Calculated properties

Cr2MnO6 [C2/m] by DFT-r2SCAN -> site magnetic moment (max.) 2.47 μB, spontaneous magnetization 0.00 T, magnetic energy difference ΔE = E_other − EFM (lowest-energy other order) -8.2 meV per magnetic atom